DFT results

r²SCAN-D4//ωB97X-D3(BJ) predicts that electron-impact dissociative attachment of AlH$_2$(OH) gas forming AlH(OH) and H⁻ (remark: not checked against measurements) has a thermochemical threshold E$_{th}$(0 K) of 2.72 eV.
HSE06 gives a C vacancy near the interface of SiO2 on 4H-SiC(11-20) (site coordinated to 4 Si in the 4H-SiC layer, at a distance of 2.2 Å from interface 2) (remark: one site in one model; the defect moves or rebonds away from this site; this method missed its lab check) a U_eff (q = +1) of 1.56 eV.